DFT results

HSE06 on r²SCAN geometries gives an In atom (bonded to 5 O; 3.90 Å from the defect) at an O vacancy holding one H (charge -1; as H on metal; the missing O was bonded to 1 Ga and 3 Zn; nearest metals Ga at 1.7 Å, Zn at 1.8 Å, Zn at 2.1 Å, Ga at 3.7 Å and In at 3.7 Å) in amorphous InGaZnO4 of low density (4.75 g/cm³) (remark: such values missed their lab check, which had only other elements; a learned potential made the glass; it may ionize in a larger cell; metals trap two of the electrons, and in HSE06 such forms are almost never as stable as charge +1) a QCC C_Q for In-115 of -283 MHz.